Simulation summary

formula	case	method	remark	result
amorphous SiO2 with 4.1 OH per nm²	reaction O-H* + MoO2Cl2 → O-MoO2Cl* + HCl at a full inhibitor layer of hexamethyldisilazane (bound by SiMe3(NHSiMe3) + H* → SiC3H9* + SiC3H11N; 2.8 per nm²), less one molecule per cell,, 1.45 nm² cell, gas at 10 Pa	transition-state theory on optB88-vdW//r2SCAN+rVV10	not checked against measurements; one patch of a glass that a learned potential made; the slab has a lower form; with estimated vibrations	log10 of the net rate per site in s⁻¹ at 250 °C, ignoring competing reactions -1.4; log10 of the net rate per site in s⁻¹ at 400 °C, ignoring competing reactions -1.1; log10 of the net rate per site in s⁻¹ at 550 °C, ignoring competing reactions -0.9
a-Si3N4 surface at coverages of 4.3 nm⁻² for F and 4.3 nm⁻² for NH	reaction Ru(tmm)(CO)3 → RuC7H6O3* (in which the surface's Si-N bond parts; Ru(tmm)(CO)3 = tricarbonyl(trimethylenemethane)ruthenium), 1.16 nm² slab cell, gas phase at 10 Pa	transition-state theory on ωB97M-V//r2SCAN+rVV10	r2SCAN+rVV10 missed its lab check on sticking probabilities; its edge-sharing tetrahedra may be unusually reactive; one patch of a glass that a learned potential made; the product can fall back, so it assumes a further step that takes 1 s; the slab has a lower form; with estimated vibrations	log10 of the net rate per site in s⁻¹ at 150 °C, ignoring competing reactions -19.3; log10 of the net rate per site in s⁻¹ at 250 °C, ignoring competing reactions -15.8; log10 of the net rate per site in s⁻¹ at 350 °C, ignoring competing reactions -14.0; log10 of the net rate per site in s⁻¹ at 450 °C, ignoring competing reactions -13.8
bare Ru(0001)	reaction [C2H3O2]* + Hf(NMe2)4 → NMe2* + [C2H3O2]Hf(NMe2)3* (Hf(NMe2)4 = tetrakis(dimethylamido)hafnium) at a full inhibitor layer of acetic acid (bound by AcOH → C2H3O2* + ½ H2; 7.6 per nm²), less one molecule per cell,, 1.57 nm² cell, gas at 10 Pa	transition-state theory on rev-vdW-DF2//r2SCAN+rVV10	not checked against measurements; a product has no bond to the surface, and might desorb; with estimated vibrations	log10 of the net rate per site in s⁻¹ at 150 °C, ignoring competing reactions -28.0; log10 of the net rate per site in s⁻¹ at 250 °C, ignoring competing reactions -23.9; log10 of the net rate per site in s⁻¹ at 350 °C, ignoring competing reactions -21.1